## B3HO5(201) surface (space group P21)
r²SCAN results
γ_surf: 0.48 J m-2